First-principles data

r2SCAN gives a periodically ordered alloy containing 1 Y_Al per 4 Al lattice sites in AlN (space group P6₃mc, #186) (B4 parent lattice, cell formula Al₃YN₄, cell symmetry P3m1, total charge 0, complete (0001) planes of Y, [0001] tensile test under uniaxial stress conditions) (remark: the cell distorts with no load, and only one orientation of that was followed; a plane has slipped, so the cell is no longer wurtzite) a largest separation of initially neighbouring yttrium and nitrogen atoms at the highest stress reached of 2.17 Å.